Calculated properties

According to HISS+SOC, a (100)-oriented BaLi2GeO4 surface [I-42m, tetragonal] (8.1 Å film) has a calculated minimum direct energy gap of 5.161 eV.